1. cesium lithium hafnium chloride (Cs3Li2Hf2Cl13) in C2: r²SCAN+rVV10 ΔE_f -2.29 eV/atom
2. manganese palladium germanide (MnPdGe) in P-62m: r²SCAN ΔE_f -0.40 eV/atom
3. sodium molybdenum fluoride (NaMoF4) in P2/c: r²SCAN ΔE_f -2.73 eV/atom
4. sodium metaborate in P21/c: r²SCAN+rVV10 ΔE_f -2.42 eV/atom; vs experiment: NaBO2 (R-3c): formation enthalpy -975.7 kJ/mol, or -2.528 eV/atom (298 K)
5. copper palladium oxide (Cu2Pd5O8) in Immm: r²SCAN ΔE_f -0.58 eV/atom
6. Cs2TlSbCl6 in C2/m: r²SCAN+rVV10 ΔE_f -1.65 eV/atom
7. BaPoO3 in R-3c: r²SCAN ΔE_f -1.96 eV/atom
8. bismuth copper sulfide (BiCuS2) in Cmc21: r²SCAN ΔE_f -0.34 eV/atom; vs experiment: BiCuS2 (Pnma): formation enthalpy -138.2 kJ/mol, or -0.3581 eV/atom (298 K, EMF)
9. B1 barium telluride: r²SCAN ΔE_f -2.12 eV/atom; vs experiment: formation enthalpy -269.6 kJ/mol
10. ZnV2O4 in I41/a: r²SCAN+U ΔE_f -2.34 eV/atom
11. potassium lithium telluride (KLi3Te2) in P4/nmm: r²SCAN ΔE_f -1.23 eV/atom
12. YH2Cl in P21/m: r²SCAN+rVV10 ΔE_f -1.39 eV/atom
13. Rb2Ac3AsS4 in R-3m: r²SCAN+rVV10 ΔE_f -2.10 eV/atom
14. nickel trifluoride in R-3: r²SCAN ΔE_f -1.95 eV/atom
15. L11 silver antimony telluride: r²SCAN ΔE_f -0.10 eV/atom; vs experiment: AgSbTe2 (Fm-3m): formation enthalpy -44.5 kJ/mol (298 K, EMF)
16. CaRu2Os2B4 in P-4: GGA-PBE ΔE_f -0.32 eV/atom